monoclinic ZrO2, Mg atom occupying a Zr lattice site, defect charge 0, C1 point symmetry; HSE06 at r2SCAN's lattice; mean distance from Mg to 4 O neighbours (for the defect's Mg) 2.079 Å; bond length O-O (at the defect) 1.459 Å